PBE0-D3(BJ) on r²SCAN+rVV10 geometries gives one HCl molecule in a-SiOCN (11 at.% H, Si$_{40}$O$_{40}$N$_{18}$C$_{10}$H$_{14}$ supercell) (lowest-energy site in one cell, centered 2.77 Å from the nearest atom of the pristine glass, shortest contact H–O 1.99 Å) (remark: not checked against measurements; the glass is a bond-switching model; for the intact gas, which may also react with the glass) an energy of solution from the gas phase (negative if energetically favourable) of -0.57 eV. r²SCAN+rVV10 gives CF3COOH adsorbed on Si(111), with one H on each top Si atom (coverage 0.87 per nm², reacted: C2H2O2F3 (with H from the surface, on Si)) (remark: not checked against measurements; other products may be lower) an adsorption energy with surface reaction, referenced to the gas-phase molecule (exothermic negative) of -1.44 eV. HSE06 hybrid DFT gives a C atom (bonded to 4 Si at 1.82 to 1.88 Å; 1.8 Å from the defect's centre; 2.3 Å into the 4H-SiC from the interface) at a Si dangling bond (backed by three C) (charge 0; spin moment 1 μB; 0.8 Å into the 4H-SiC from the interface) in a stack of SiO$_2$-covered 4H-SiC(11-20) (remark: one small model of the interface) a ground-state intrinsic atomic orbital charge q$_{IAO}$ of C of -1.09 e. rev-vdW-DF2//r²SCAN+rVV10 predicts that the reaction H(g) → H(surface) on H/Ni(100) with 25.0 H atoms nm⁻² adsorbed on the originally clean surface (0.96 nm^2 surface supercell) (remark: r2SCAN+rVV10 missed its lab check; a rebuilt layer, which a real surface needn't reach; its electronic state is in doubt) has a mean ΔE$_{rxn}$ from zero up to this coverage of -2.77 eV.